DFT results

Within r2SCAN, a Re dopant on a Ru site in Ca2LaRuO6 (space group R-3, rhombohedral) (1/4 substitution) (remark: doubtful: two programs disagree under PBEsol) is found to have a substitution energy of -1.47 eV.
Within HSE06, Mg substituting for Sn in PtCuZn3Sn2 (space group P63/mmc) (1 in 12) (remark: doubtful) is found to have a substitution energy of -0.71 eV.
A Se dopant on a P site (next to 3 Al and 1 In) in InAl2P2Sb (space group Cm, monoclinic) (1/12 substitution) was studied in SCAN+rVV10 (remark: doubtful: it includes the strain energy of another functional's geometry), where its substitution energy equals 0.62 eV.
Within r²SCAN+D3(BJ), Zr substituting for Ti in Ti2NbZn3 (space group P4/mmm) (1 in 8) (remark: doubtful: it includes the strain energy of another functional's geometry) is found to have a substitution energy of 0.06 eV.
S substituting for Se (next to 3 Ca and 3 La) in Ca2LaSe3 (space group P-3m1) (1 in 12) was studied in PBEsol, where its substitution energy equals -0.33 eV.
Within PET-OMat-S (machine-learned potential), an As dopant on a Te site (site 1 of 4) in a sheet of SnGeSb4Te8 (1/16 substitution) is found to have a substitution energy of 0.66 eV.
Si substituting for C in HfNb3CN2 (space group C2) (1 in 5) was studied in SG4 (remark: doubtful: it includes the strain energy of another functional's geometry), where its substitution energy equals 3.90 eV.
Ni substituting for Pt in NbPt2 (space group Immm) (1 in 18) was studied in PBEsol, where its substitution energy equals 0.72 eV.